Computed values

Al2O3 [R-3c], corundum prototype, 1D strain along the normal to (0001), transverse lattice vectors frozen | HSE06 on r2SCAN geometries (remark: not checked against measurements; in r2SCAN an instability sets in before the peak) | estimated ideal uniaxial strength with fixed lateral dimensions (stress at the r2SCAN peak strain) 62.6 GPa
NTa [P-6m2], WC-type, uniaxial strain perpendicular to (0001), lateral lattice parameters fixed | r2SCAN meta-GGA (remark: not checked against measurements; in r2SCAN an instability sets in before the peak) | ideal strength under uniaxial strain (first maximum of the true stress) 116.8 GPa | ε_eng at peak tensile stress 33 % | ideal-strength-to-longitudinal-modulus ratio (σ_ideal/M) 0.135